Calculated properties

- Ru(0001) (clean surface), ordered monolayer of the phosphonic acid C18H39O3P (R-PO(OH)2 → RPO3H* + ½ H2, R = octadecyl), 4.54 molecules per nm², 2 per cell: optB88-vdW on rev-vdW-DF2 geometries (remark: this kind of calculation missed its lab check; such changes were mostly too negative; noisy by about 0.05 eV) ΔΦ -2.65 eV
- bare β-Ga2O3(010), ordered monolayer of the phosphonic acid C10H6F17O3P (R-PO(OH)2 → RPO3H* + H*, R = 1H,1H,2H,2H-perfluorodecyl, H* on a surface anion), 2.91 molecules per nm², 2 per cell: r2SCAN+rVV10 on rev-vdW-DF2 geometries (remark: this kind of calculation missed its lab check; such changes were mostly too negative; protons moved, so the layer isn't quite the equation's product; includes a rearrangement of the surface) work function change upon coating (vacuum level shift, no band bending) 0.69 eV